According to DFT-PBEsol, tetragonal TiAu2 in I4/mmm (-2.4% biaxial strain in the (100) plane) has a net moment of 0.08 μB/atom. According to DFT-r2SCAN, orthorhombic Fe6Ga3Al2V in Immm (remark: doubtful: it relaxed to a cell whose proportions differ from the given one's by over 8%) has a net moment of 0.95 μB/atom.